- HfZrSi$_{2}$O$_{8}$ (#119): r2SCAN+D3(BJ)-ATM highest zone-centre vibration of the computed cell 1025 cm⁻¹
- Ba2AgAuO4 (C2/m): r2SCAN+D4 highest zone-centre vibration of the computed cell 553.9 cm⁻¹
- K2AlGaSe4 (I-4): PET-OMAD-S (machine-learned potential) highest zone-centre vibration of the computed cell 362.3 cm⁻¹, energy of mixing from KGaSe2 and KAlSe2 in the I-42d structure 0.445 meV/atom
- MnGa$_{2}$SO$_{3}$ (#1): r2SCAN (remark: not the ground state) highest zone-centre vibration of the computed cell 689.8 cm⁻¹, energy of mixing from MnGa2S4 and MnGa2O4 in the I-4 structure 7.545 meV/atom
- Ca3SeSi3 (Cmmm): PBEsol highest zone-centre vibration of the computed cell 611.2 cm⁻¹
- boron nitride (#216): HSE06 highest zone-centre vibration of the computed cell 1185 cm⁻¹
- Mg$_{3}$ZnTe$_{4}$ (#25): HSE06 highest zone-centre vibration of the computed cell 279.4 cm⁻¹
- AgNi$_{5}$ (#65): r2SCAN (remark: doubtful) highest zone-centre vibration of the computed cell 278.9 cm⁻¹